Simulation summary

Within HSE06 hybrid DFT, the (11-20) surface of Ca4Ag2ZnGa (R-3m) (7.7 Å film) (remark: doubtful: it includes the strain energy of another functional's geometry) is found to have a surface energy per unit area of 0.7 J m-2.